Simulation summary

## Pt₃Cu [P6̄m2], constrained to the Ru₃Cu lattice
GGA-PBEsol results
phonon-limited in-plane resistivity ρab at room temperature: 7.709 μΩ cm
phonon-limited resistivity along the c axis at room temperature: 13.64 μΩ cm
electron-phonon coupling strength λ: 0.365
electronic mean free path ℓ at room temperature: 7.530 nm